Formula  Symmetry  Method  Bulk modulus [GPa]
CsYNiF6  F-43m, cubic  r²SCAN+U  79
ZrIn3  Pm-3m  r2SCAN  81
CeWFeB6  Imm2, orthorhombic  r2SCAN  226
BaLaCuS3  Cmcm, orthorhombic  r²SCAN+rVV10  54
ZrMo2Ni2B4  Immm, orthorhombic  r2SCAN  267
KAgC2  P4/mmm, tetragonal  r²SCAN+rVV10  35
MgVH4  R-3m, rhombohedral  PBE  89
vanadium(III) oxyfluoride  P-6m2, hexagonal  PBE  143